First-principles data

amorphous InGaZnO4 of low density (5.53 g/cm³), O atom (bonded to 1 In, 1 Ga and 1 Zn; to 1 In, 1 Ga and 2 Zn without the defect; 2.23 Å from the defect) at an O vacancy (charge 0; the missing O was bonded to 1 In, 2 Ga and 1 Zn; nearest metals Ga at 1.7 Å, Zn at 1.8 Å, In at 2.4 Å, Ga at 2.5 Å and Ga at 3.4 Å) by r²SCAN (remark: not checked against measurements; a learned potential made the glass; with the core hole its sign may differ) -> O 1s binding energy shift in the initial-state approximation, relative to the O mean in the pristine film -0.33 eV, O 1s binding energy shift without final-state effects, relative to the same atom in the absence of the defect -0.17 eV